DFT results

monoclinic Dy(OH)2Cl (#11)
functional: r2SCAN+rVV10 and r2SCAN
centre of the most intense infrared absorption band: 3710 cm⁻¹
IR intensity of the most intense mode: 671 km/mol
total IR intensity: 2933 km/mol
frequency of the highest polar LO mode: 3730 cm⁻¹

rhombohedral NaInSe2 (#166)
functional: r2SCAN
centre of the most intense infrared absorption band: 132 cm⁻¹
IR intensity of the most intense mode: 658 km/mol
total IR intensity: 989 km/mol
frequency of the highest polar LO mode: 223 cm⁻¹

CaY4S7 (Cm)
functional: r2SCAN
centre of the most intense infrared absorption band: 217 cm⁻¹
IR intensity of the most intense mode: 1061 km/mol
total IR intensity: 6771 km/mol
frequency of the highest polar LO mode: 363 cm⁻¹

orthorhombic NpO2(IO3) (#33)
functional: r2SCAN and HSE06
centre of the most intense infrared absorption band: 730 cm⁻¹
IR intensity of the most intense mode: 1084 km/mol
total IR intensity: 5197 km/mol
frequency of the highest polar LO mode: 874 cm⁻¹

rhombohedral TlGdS2 (#166)
functional: r2SCAN+rVV10 and HSE06
centre of the most intense infrared absorption band: 176 cm⁻¹
IR intensity of the most intense mode: 1287 km/mol
total IR intensity: 1939 km/mol
frequency of the highest polar LO mode: 286 cm⁻¹

hexagonal gallium(III) nitride
functional: r2SCAN
centre of the most intense infrared absorption band: 554 cm⁻¹
IR intensity of the most intense mode: 1158 km/mol
total IR intensity: 1797 km/mol
frequency of the highest polar LO mode: 739 cm⁻¹
experiment: zone-centre LO phonon = 745 cm⁻¹ (wurtzite, E1, extrapolated to 0 K, Raman)

monoclinic Ba2Gd(BO3)2Cl (#11)
functional: r2SCAN and HSE06
centre of the most intense infrared absorption band: 1181 cm⁻¹
IR intensity of the most intense mode: 2046 km/mol
total IR intensity: 8934 km/mol
frequency of the highest polar LO mode: 1402 cm⁻¹

monoclinic barium pentatitanate (BaTi5O11) (#14)
functional: r2SCAN
centre of the most intense infrared absorption band: 212 cm⁻¹
IR intensity of the most intense mode: 1872 km/mol
total IR intensity: 29856 km/mol
frequency of the highest polar LO mode: 866 cm⁻¹

monoclinic PdSe2O5 (#15)
functional: r2SCAN+rVV10 and r2SCAN
centre of the most intense infrared absorption band: 707 cm⁻¹
IR intensity of the most intense mode: 1671 km/mol
total IR intensity: 3747 km/mol
frequency of the highest polar LO mode: 841 cm⁻¹

orthorhombic Ba2SrCaSb2O (#71)
functional: r2SCAN+rVV10 and r2SCAN
centre of the most intense infrared absorption band: 307 cm⁻¹
IR intensity of the most intense mode: 774 km/mol
total IR intensity: 3157 km/mol
frequency of the highest polar LO mode: 345 cm⁻¹

IrAs3 (Im-3)
functional: r2SCAN
centre of the most intense infrared absorption band: 194 cm⁻¹
IR intensity of the most intense mode: 460 km/mol
total IR intensity: 757 km/mol
frequency of the highest polar LO mode: 289 cm⁻¹

orthorhombic BaY2Se4 (#62)
functional: r2SCAN+rVV10 and r2SCAN
centre of the most intense infrared absorption band: 151 cm⁻¹
IR intensity of the most intense mode: 598 km/mol
total IR intensity: 2132 km/mol
frequency of the highest polar LO mode: 247 cm⁻¹